Simulation summary

- cubic Nb6FeRh (#200): r²SCAN+rVV10 bulk modulus B0 197 GPa
- Cu4TiS4 (I-42m): r²SCAN bulk modulus B0 84 GPa
- EuCu2Al3 (P6/mmm): r²SCAN bulk modulus B0 90 GPa
- monoclinic CsAgS3 (#15): r²SCAN+rVV10 bulk modulus B0 22 GPa
- orthorhombic La2Ni2Zn (#71): r²SCAN bulk modulus B0 74 GPa
- IrZnIn (Pnma): r²SCAN bulk modulus B0 129 GPa
- orthorhombic BaLaAuS3 (#63): r²SCAN+rVV10 bulk modulus B0 55 GPa
- triclinic Pt7Sn8RuS8 (#1): r²SCAN bulk modulus B0 122 GPa